Calculated properties

[r²SCAN-D4/SMD//B3LYP-D4 with no outer waters] aqueous conversion of [Ce(OH)2(H2O)5]⁺ (distorted capped trigonal prismatic, doublet) to [Ce(OH)2(H2O)3]⁺ (square pyramidal, doublet), balanced by liquid water (remark: not checked against measurements; Ce's f orbital was held fixed, which can move it by several kJ/mol): ΔG⦵ at 25 °C = 2.7 kJ mol⁻¹
[PBE0-D3(BJ)/SMD//B3LYP-D4 with no outer waters] the aqueous conversion of [Cd(NO3)(OH)(H2O)4] (distorted octahedral, singlet, ligand bound by 1 O) to [Cd(NO3)(OH)(H2O)3] (octahedral, singlet, ligand bound by 2 O), balanced by liquid water; ligand, in any protonation state: nitrate (remark: not checked against measurements): ΔG⦵ at 25 °C = -14.1 kJ mol⁻¹
[LC-ωPBE-D3(BJ)/SMD//B3LYP-D4 with no outer waters] the aqueous conversion of [Ga(HS)(H2O)5]²⁺ (octahedral, singlet) to [Ga(HS)(H2O)4]²⁺ (trigonal bipyramidal, singlet), balanced by liquid water; ligand, in any protonation state: sulfide (remark: not checked against measurements): ΔG⦵ at 25 °C = 15.2 kJ mol⁻¹
[ωB97M-V/SMD//B3LYP-D4 with no outer waters] the aqueous conversion of [Ni(C3H3O4)(H2O)4]⁺ (octahedral, triplet, ligand bound by 2 carboxyl O, protonated at carboxyl O) to [Ni(C3H3O4)(H2O)5]⁺ (octahedral, triplet, ligand bound by 1 carboxyl O, protonated at carboxyl O), balanced by liquid water; ligand, in any protonation state: malonate (remark: not checked against measurements): ΔG⦵ at 25 °C = 1.2 kJ mol⁻¹
[r²SCAN-D4/SMD//B3LYP-D4 with no outer waters] aqueous conversion of [Hf(C2H3O2)(OH)5]²⁻ (distorted pentagonal bipyramidal, singlet, ligand bound by 2 carboxyl O) to [Hf(C2H3O2)(OH)5]²⁻ (octahedral, singlet, ligand bound by 1 carboxyl O), ligand, in any protonation state: acetate (remark: not checked against measurements): ΔG⦵ at 25 °C = -1.1 kJ mol⁻¹
[PBE0-D3(BJ)/SMD//B3LYP-D4 with no outer waters] aqueous conversion of [Hf(HPO4)(H2PO4)(OH)(H2O)3] (pentagonal bipyramidal, singlet, ligand bound by 3 phosphoryl O, protonated at phosphoryl O ×3) to [Hf(HPO4)(H2PO4)(OH)(H2O)4] (pentagonal bipyramidal, singlet, ligand bound by 2 phosphoryl O, protonated at phosphoryl O ×3), balanced by liquid water; ligand, in any protonation state: phosphate (remark: not checked against measurements): ΔG⦵ at 25 °C = 25.9 kJ mol⁻¹
[PBE0-D3(BJ)/SMD//B3LYP-D4 with no outer waters] aqueous conversion of [VF4(H2O)2]⁻ (octahedral, triplet) to [VF4(H2O)]⁻ (trigonal bipyramidal, triplet), balanced by liquid water (remark: not checked against measurements): ΔG⦵ at 25 °C = 3.5 kJ mol⁻¹
[LC-ωPBE-D3(BJ)/SMD//B3LYP-D4 with no outer waters] aqueous conversion of [MoO3(C3H2O4)(H2O)]²⁻ (distorted octahedral, singlet, ligand bound by 2 carboxyl O) to [MoO3(C3H2O4)]²⁻ (trigonal bipyramidal, singlet, ligand bound by 2 carboxyl O), balanced by liquid water; ligand, in any protonation state: malonate (remark: not checked against measurements): ΔG⦵ at 25 °C = -8.5 kJ mol⁻¹